{"formula": "VMg2I6", "sg": "P-1", "case": "Cl on the I site (next to 3 Mg), 1 of 24 replaced", "xc": "r2SCAN+D3(BJ)-ATM", "net spin moment of the cell [μB]": 12, "largest spin moment on one atom [μB]": 2.791}
{"formula": "Al2Ga6P3As5", "sg": "Pm", "case": "neutral As vacancy (site 2 of 5), cell size N_atoms = 32", "xc": "HSE06", "remark": "doubtful", "net spin moment of the cell [μB]": 0.000, "largest spin moment on one atom [μB]": 0.001}
{"formula": "Ag2CuAsO4", "sg": "P1", "case": "Cl substituting for O (site 3 of 4), 1 in 16", "xc": "AM05", "net spin moment of the cell [μB]": 1, "largest spin moment on one atom [μB]": 0.437}
{"formula": "Rb2CdPb", "sg": "Cmcm", "case": "In substituting for Pb, 1 in 8", "xc": "revPBE0", "net spin moment of the cell [μB]": 1}
{"formula": "dolomite-type CoCaC2O6", "case": "S on the O site, 1 of 24 replaced", "xc": "PBEsol", "net spin moment of the cell [μB]": 12, "largest spin moment on one atom [μB]": 2.561}
{"formula": "hexagonal Gd2O3", "sg": "P-3m1", "case": "Ru on the Gd site, 1 of 12 replaced", "xc": "r2SCAN", "net spin moment of the cell [μB]": 78, "largest spin moment on one atom [μB]": 6.757}
{"formula": "Ta4SrO11", "sg": "P6322", "case": "Zr on the Ta site (site 2 of 2), 1 of 8 replaced", "xc": "r2SCAN", "net spin moment of the cell [μB]": 1, "largest spin moment on one atom [μB]": 0.412}
{"formula": "Hg4Cd4S5Te3", "sg": "Pm", "case": "Sb on the Te site (site 1 of 3), 1 of 6 replaced", "xc": "LDA", "remark": "doubtful: the moment doesn't fit the electron count, so bands are partly filled on this k-mesh", "net spin moment of the cell [μB]": 0.665, "largest spin moment on one atom [μB]": 0.270}
{"formula": "La2Sn2O7", "sg": "Fd-3m", "case": "Ca substituting for La, 1 in 8", "xc": "HISS", "remark": "doubtful", "net spin moment of the cell [μB]": 1}
{"formula": "Sr2Rh4NiSb3", "sg": "P-4m2", "case": "neutral Sr vacancy, 30-atom cell", "xc": "PBEsol", "remark": "doubtful", "net spin moment of the cell [μB]": 1.767}
{"formula": "Cu2AgPS4", "sg": "Pmn21", "case": "Mo on the P site, 1 of 4 replaced", "xc": "PBEsol", "net spin moment of the cell [μB]": 1, "largest spin moment on one atom [μB]": 0.546}
{"formula": "Cu2SrO2", "sg": "I41/amd", "case": "Ir on the Sr site, with 10% iridium", "xc": "PBEsol", "net spin moment of the cell [μB]": 3}